Simulation summary

Task: estimate the GFN1-xTB (tight binding) result for BeSe (space group P4_2/mnm) (-2% uniaxial strain along [001]).
Answer: lowest optical phonon at the zone centre (negative if imaginary) 57.03 cm⁻¹

Q: What does r2SCAN+D3(BJ) give for B2Al2PAs3 (space group Cm)?
A: The lowest optical phonon at the zone centre (negative if imaginary) is 85.83 cm⁻¹.

Q: What does PET-OMAD-S (machine-learned potential) give for LaGaSe2 (space group P2_1/m)?
A: The lowest optical phonon at the zone centre (negative if imaginary) is 31.24 cm⁻¹.

Q: What does r2SCAN+D3(BJ) give for Be6S5O (space group P31m)?
A: The lowest optical phonon at the zone centre (negative if imaginary) is 182.3 cm⁻¹, the mean electronic relative permittivity is 4.900, the long-wavelength refractive index (mean over directions) is 2.214 and the birefringence (extraordinary less ordinary index) is 0.019.

Task: estimate the DFT-HSE06 result for Zr2VAl3 (space group R-3m) (-2.4% uniaxial strain along [0001]) (remark: doubtful).
Answer: lowest optical phonon at the zone centre (negative if imaginary) 135.6 cm⁻¹

Task: estimate the DFT-r2SCAN result for ZrGeO4 (space group I-4m2).
Answer: lowest optical phonon at the zone centre (negative if imaginary) 155.2 cm⁻¹

Q: What does DFT-r2SCAN give for Al2B2P3As (space group P3m1)?
A: The lowest optical phonon at the zone centre (negative if imaginary) is 70.07 cm⁻¹.

Q: What does DFT-PBEsol give for Sr5ZnO6 (space group C2/m)?
A: The lowest optical phonon at the zone centre (negative if imaginary) is -112.9 cm⁻¹, the mean electronic relative permittivity is 4.160 and the long-wavelength refractive index (mean over directions) is 2.039.

Task: estimate the DFT-HSE06 result for ZrV3C4 (space group Pm-3m).
Answer: lowest optical phonon at the zone centre (negative if imaginary) 188.4 cm⁻¹

Q: What does DFT-r2SCAN give for InTaO4 (space group F-43m)?
A: The lowest optical phonon at the zone centre (negative if imaginary) is 16.37 cm⁻¹.

Q: What does DFT-r2SCAN give for Cd3Hg2Se2Te3 (space group R3m)?
A: The lowest optical phonon at the zone centre (negative if imaginary) is 16.42 cm⁻¹.

Q: What does DFT-r2SCAN give for Cs2CdTe2 (space group Ibam)?
A: The lowest optical phonon at the zone centre (negative if imaginary) is 37.82 cm⁻¹, the mean electronic relative permittivity is 4.309 and the long-wavelength refractive index (mean over directions) is 2.076.